Simulation summary

## 4H-SiC, Pt dopant on a Si site (Pt_{Si}), Si_h site, net magnetic moment 0 μB when the charge is +2 and 1 μB when it is +1
HISS results
mass-weighted atomic displacement between the relaxed +2 and +1 charge states: 0.81 amu^½ Å
largest atomic displacement between the +2 and +1 charge states: 0.09 Å

## monoclinic HfO2 (P21/c), N on O's site next to interstitial H, on the O site with 3 Hf neighbours at a mean 2.08 Å, net spin 0 μB at charge +2 and 1 μB at charge +1
HSE06 results
remark: one charge is never the lowest (negative U)
mass-weighted atomic displacement between the relaxed +2 and +1 charge states: 4.58 amu^½ Å
largest atomic displacement between the +2 and +1 charge states: 0.60 Å

## wurtzite GaN (P63mc), Re dopant on a Ga site (Re_{Ga}), spin state with total moment 2 μB for defect charge +2 and 1 μB for defect charge +1
r²SCAN results
mass-weighted atomic displacement between the relaxed +2 and +1 charge states: 2.08 amu^½ Å
largest atomic displacement between the +2 and +1 charge states: 0.12 Å

## beta-Si3N4, Sb dopant on a N site (Sb_{N}), on N bonded to 3 Si at 1.74 Å on average, magnetization 1 μB per cell at charge -1 and 0 μB per cell at charge -2, not the lowest-energy form at charge -2
HISS results
remark: it has rearranged away from the named sites; one charge is never the lowest (negative U)
mass-weighted atomic displacement between the relaxed -1 and -2 charge states: 2.01 amu^½ Å
largest atomic displacement between the -1 and -2 charge states: 0.19 Å

## α-quartz SiO2 (P3221), interstitial O, net spin 1 μB at charge -1 and 0 μB at charge -2, in a metastable form at charge -2
DD-r2SCAN results
mass-weighted atomic displacement between the relaxed -1 and -2 charge states: 9.74 amu^½ Å
largest atomic displacement between the -1 and -2 charge states: 1.19 Å

## diamond cubic Si (Fd-3m), Zn-vacancy complex (Zn_{Si}–v_{Si}), spin state with total moment 0 μB for defect charge 0 and 1 μB for defect charge -1
HSE06 results
remark: it has rearranged away from the named sites
mass-weighted atomic displacement between the relaxed 0 and -1 charge states: 0.85 amu^½ Å
largest atomic displacement between the 0 and -1 charge states: 0.04 Å